DFT results

## Nb5Ti5As6 (Amm2)
DFT (r2SCAN) results
titanium 3d occupation number per atom: 3.1
barycentre of the filled part of the Ti 3d band referenced to the Fermi energy: -2.06 eV
niobium 4d occupation number per atom: 4.4
barycentre of the filled part of the Nb 4d band referenced to the Fermi energy: -2.40 eV
arsenic 4s occupation number per atom: 1.5
barycentre of the filled part of the As 4s band referenced to the Fermi energy: -12.43 eV

## Ba2Sn3Ge2 (C2/m)
DFT (r2SCAN) results
germanium 4s occupation number per atom: 1.5
barycentre of the filled part of the Ge 4s band referenced to the Fermi energy: -8.66 eV
germanium 4p occupation number per atom: 3.1
barycentre of the filled part of the Ge 4p band referenced to the Fermi energy: -3.06 eV

## Sr2Pd2Cu (C2/c)
DFT (r2SCAN) results
palladium 4d occupation number per atom: 9.6
barycentre of the filled part of the Pd 4d band referenced to the Fermi energy: -2.87 eV
copper 3d occupation number per atom: 9.8
barycentre of the filled part of the Cu 3d band referenced to the Fermi energy: -2.50 eV

## ZnPtSb (F-43m)
DFT (r2SCAN) results
antimony 5p occupation number per atom: 3.6
barycentre of the filled part of the Sb 5p band referenced to the Fermi energy: -3.93 eV

## GaIr5V4 (P4/mmm)
DFT (r2SCAN) results
vanadium 3d occupation number per atom: 3.8
barycentre of the filled part of the V 3d band referenced to the Fermi energy: -2.31 eV
iridium 5d occupation number per atom: 8.0
barycentre of the filled part of the Ir 5d band referenced to the Fermi energy: -3.53 eV
gallium 4s occupation number per atom: 1.0
barycentre of the filled part of the Ga 4s band referenced to the Fermi energy: -8.23 eV

## KMn4P3O12 (Pnma)
r²SCAN+U results
oxygen 2p occupation number per atom: 5.1
DOS-weighted average of E − E_VBM over occupied O 2p states: -4.31 eV

## Sr3GeS4 (Pmm2)
r²SCAN+rVV10 results
germanium 4s occupation number per atom: 1.9
DOS-weighted average of E − E_VBM over occupied Ge 4s states: -6.30 eV
germanium 4p occupation number per atom: 1.9
sulfur 3p occupation number per atom: 5.2
DOS-weighted average of E − E_VBM over occupied S 3p states: -1.83 eV

## HfTe4Cl6 (P-1)
r²SCAN+rVV10 results
hafnium 5d occupation number per atom: 2.4
tellurium 5s occupation number per atom: 1.9
DOS-weighted average of E − E_VBM over occupied Te 5s states: -10.52 eV
tellurium 5p occupation number per atom: 3.7
DOS-weighted average of E − E_VBM over occupied Te 5p states: -2.27 eV
chlorine 3p occupation number per atom: 5.5

## Tutton salt Rb2Zn(SO4)2·6H2O
DFT (r2SCAN) results
rubidium 4p occupation number per atom: 6.0
DOS-weighted average of E − E_VBM over occupied Rb 4p states: -8.21 eV
zinc 3d occupation number per atom: 10
DOS-weighted average of E − E_VBM over occupied Zn 3d states: -3.35 eV
hydrogen 1s occupation number per atom: 0.4
DOS-weighted average of E − E_VBM over occupied H 1s states: -6.90 eV

## V3WTe7Se (R3m)
r²SCAN+rVV10 results
vanadium 3d occupation number per atom: 3.9
barycentre of the filled part of the V 3d band referenced to the Fermi energy: -1.84 eV
tungsten 5d occupation number per atom: 5.2
barycentre of the filled part of the W 5d band referenced to the Fermi energy: -2.41 eV
tellurium 5s occupation number per atom: 1.8
barycentre of the filled part of the Te 5s band referenced to the Fermi energy: -11.32 eV

## AlZnAgCu (P4mm)
DFT (r2SCAN) results
aluminum 3p occupation number per atom: 2.8
barycentre of the filled part of the Al 3p band referenced to the Fermi energy: -4.43 eV

## Ga2PdY2 (C2/m)
DFT (r2SCAN) results
gallium 4p occupation number per atom: 2.4
barycentre of the filled part of the Ga 4p band referenced to the Fermi energy: -1.99 eV

## Ga4IrNi3Y2 (P-4m2)
DFT (r2SCAN) results
yttrium 4d occupation number per atom: 2.0
barycentre of the filled part of the Y 4d band referenced to the Fermi energy: -2.65 eV
nickel 3d occupation number per atom: 8.9
barycentre of the filled part of the Ni 3d band referenced to the Fermi energy: -1.91 eV
iridium 5d occupation number per atom: 8.1
barycentre of the filled part of the Ir 5d band referenced to the Fermi energy: -2.87 eV

## C11H15NO5 (P-1)
r²SCAN+rVV10 results
carbon 2p occupation number per atom: 2.6
DOS-weighted average of E − E_VBM over occupied C 2p states: -5.96 eV
hydrogen 1s occupation number per atom: 0.6
DOS-weighted average of E − E_VBM over occupied H 1s states: -5.86 eV
oxygen 2p occupation number per atom: 4.3
DOS-weighted average of E − E_VBM over occupied O 2p states: -5.04 eV

## Al5Pd2TiHf2 (P4/mbm)
DFT (r2SCAN) results
aluminum 3p occupation number per atom: 2.3
barycentre of the filled part of the Al 3p band referenced to the Fermi energy: -3.65 eV

## Ta5Ge (Cmmm)
DFT (r2SCAN) results
tantalum 5d occupation number per atom: 4.0
barycentre of the filled part of the Ta 5d band referenced to the Fermi energy: -1.94 eV
germanium 4s occupation number per atom: 1.3
barycentre of the filled part of the Ge 4s band referenced to the Fermi energy: -9.54 eV
germanium 4p occupation number per atom: 3.1
barycentre of the filled part of the Ge 4p band referenced to the Fermi energy: -3.62 eV